Computed values

NdBO$_{3}$ (011) covered by Tc (0001) / r2SCAN+rVV10 / shortest interatomic distance across the interface: 2.37 Å / potential step due to the interface dipole: 1.97 eV
K$_{2}$PdCl$_{6}$ (111) covered by WSi$_{2}$ (110) / r2SCAN+rVV10 / shortest interatomic distance across the interface: 2.37 Å / potential step due to the interface dipole: -1.79 eV